a-InGaZnO4 (cooling rate 270 K/ps), O atom (bonded to 1 Ga and 3 Zn; 2.76 Å from the defect) at interstitial H (charge -1; as H on metal; nearest metals Zn at 1.6 Å, In at 1.9 Å, Zn at 2.9 Å, In at 3.1 Å and Ga at 3.2 Å) by LAK on r2SCAN geometries (remark: such values missed their lab check; a learned potential made the glass; usually not the lowest form at this charge) → ¹⁷O quadrupolar coupling constant C_Q 3.13 MHz
a-InGaZnO (In:Ga:Zn = 1:2:1), O atom (bonded to 2 In and 1 Ga; 2.70 Å from the defect) at interstitial H (charge -1; as a hydroxyl; nearest metals Ga at 2.5 Å, Ga at 2.6 Å, Ga at 2.6 Å, Ga at 2.6 Å and In at 2.6 Å) by HSE06 on r2SCAN geometries (remark: such values missed their lab check; a learned potential made the glass; metals trap two of the electrons, and in HSE06 such forms are almost never as stable as charge +1) → ¹⁷O quadrupolar coupling constant C_Q 4.19 MHz
a-InGaZnO (In:Ga:Zn = 4:2:3), O atom (bonded to 2 In and 1 Zn at 1.91 to 2.12 Å), defect-free, melt-quenched sample 5 by r2SCAN with semicore states (remark: such values missed their lab check; a learned potential made the glass) → ¹⁷O quadrupolar coupling constant C_Q 5.04 MHz
amorphous In-Ga oxide (In:Ga = 1:2), O atom (bonded to 2 In and 2 Ga at 2.07 to 2.23 Å), defect-free, quenched sample 2 by r²SCAN (remark: such values missed their lab check; a learned potential made the glass; the sign means little, as η is near 1) → ¹⁷O quadrupolar coupling constant C_Q 1.89 MHz, quadrupolar asymmetry parameter ηQ 0.99
a-InGaZnO (In:Ga:Zn = 4:1:1), O atom (bonded to 4 In at 2.10 to 2.40 Å), defect-free, melt-quenched sample 3 by r2SCAN with semicore states (remark: such values missed their lab check; a learned potential made the glass; the sign means little, as η is near 1) → ¹⁷O quadrupolar coupling constant C_Q -2.92 MHz
a-InGaZnO (In:Ga:Zn = 1:3:2), O atom (bonded to 2 Ga and 1 Zn at 1.84 to 2.00 Å), defect-free, melt-quenched sample 4 by r2SCAN with semicore states (remark: such values missed their lab check; a learned potential made the glass) → ¹⁷O quadrupolar coupling constant C_Q 5.87 MHz
a-InGaZnO (In:Ga:Zn = 3:1:2), O atom (bonded to 3 In and 1 Zn at 1.98 to 2.28 Å), defect-free, melt-quenched sample 6 by r2SCAN with semicore states (remark: such values missed their lab check; a learned potential made the glass) → ¹⁷O quadrupolar coupling constant C_Q 2.33 MHz
a-InGaZnO (In:Ga:Zn = 5:1:6), O atom (bonded to 1 In and 3 Zn; 3.48 Å from the defect) at an O vacancy (charge +2; the missing O was bonded to 1 In and 3 Zn; nearest metals Zn at 1.8 Å, Zn at 2.4 Å, Zn at 2.5 Å, Zn at 2.9 Å and In at 3.2 Å) by r²SCAN (remark: such values missed their lab check; a learned potential made the glass) → ¹⁷O quadrupolar coupling constant C_Q -3.19 MHz, quadrupolar asymmetry parameter ηQ 0.46
a-InGaZnO (In:Ga:Zn = 2:2:1), O atom (bonded to 3 In and 1 Ga at 2.06 to 2.31 Å), defect-free, melt-quenched sample 5 by r2SCAN with semicore states (remark: such values missed their lab check; a learned potential made the glass) → ¹⁷O quadrupolar coupling constant C_Q 1.60 MHz
a-InGaZnO (In:Ga:Zn = 2:1:2), O atom (bonded to 2 In and 2 Zn; 3.02 Å from the defect) at an O vacancy holding one H (charge -1; as H on metal; the missing O was bonded to 1 In, 1 Ga and 1 Zn; nearest metals Ga at 1.8 Å, Zn at 2.0 Å, In at 2.5 Å, Zn at 3.0 Å and Zn at 3.3 Å) by HSE06 on r2SCAN geometries (remark: such values missed their lab check; a learned potential made the glass; it may ionize in a larger cell; metals trap two of the electrons, and in HSE06 such forms are almost never as stable as charge +1; includes a lasting rearrangement of the glass) → ¹⁷O quadrupolar coupling constant C_Q 2.84 MHz
a-InGaZnO (In:Ga:Zn = 1:1:2), O atom (bonded to 1 In and 2 Zn at 1.91 to 2.04 Å), defect-free, melt-quenched sample 2 by r2SCAN with semicore states (remark: such values missed their lab check; a learned potential made the glass) → ¹⁷O quadrupolar coupling constant C_Q -2.50 MHz
amorphous Ga2O3, O atom (bonded to 3 Ga; 3.44 Å from the defect) at an O vacancy (charge 0; the missing O was bonded to 3 Ga; nearest metals Ga at 1.5 Å, Ga at 1.6 Å, Ga at 2.2 Å, Ga at 3.4 Å and Ga at 3.5 Å) by r²SCAN (remark: such values missed their lab check; a learned potential made the glass) → ¹⁷O quadrupolar coupling constant C_Q 5.84 MHz, quadrupolar asymmetry parameter ηQ 0.19
a-InGaO (In:Ga = 1:1), O atom (bonded to 2 In and 1 Ga; 2.34 Å from the defect) at interstitial H (charge -1; as H on metal; nearest metals In at 1.8 Å, Ga at 2.1 Å, In at 2.3 Å, Ga at 3.3 Å and In at 3.4 Å) by HSE06 on r2SCAN geometries (remark: such values missed their lab check; a learned potential made the glass; usually not the lowest form at this charge) → ¹⁷O quadrupolar coupling constant C_Q 5.62 MHz
a-InZnO (In:Zn = 2:1), O atom (bonded to 2 In and 2 Zn at 1.91 to 2.17 Å), defect-free, melt-quenched sample 1 by r2SCAN with semicore states (remark: such values missed their lab check; a learned potential made the glass) → ¹⁷O quadrupolar coupling constant C_Q -1.47 MHz
a-InGaZnO (In:Ga:Zn = 2:1:1), O atom (bonded to 3 In and 1 Ga; 2.75 Å from the defect) at an O vacancy holding one H (charge +1; as H on metal; the missing O was bonded to 1 In and 2 Ga; nearest metals Ga at 1.8 Å, In at 2.0 Å, Ga at 2.7 Å, Zn at 3.2 Å and In at 3.3 Å) by HSE06 on r2SCAN geometries (remark: such values missed their lab check; a learned potential made the glass) → ¹⁷O quadrupolar coupling constant C_Q -1.80 MHz
a-InGaZnO (In:Ga:Zn = 2:1:3), O atom (bonded to 2 In and 1 Ga; 2.83 Å from the defect) at an O vacancy holding two H (charge +2; as one H on metal and a hydroxyl; the missing O was bonded to 1 In and 3 Zn; nearest metals Zn at 1.7 Å, Zn at 2.2 Å, Zn at 2.2 Å, In at 2.5 Å and Zn at 3.0 Å) by HSE06 on r2SCAN geometries (remark: such values missed their lab check; a learned potential made the glass) → ¹⁷O quadrupolar coupling constant C_Q 3.31 MHz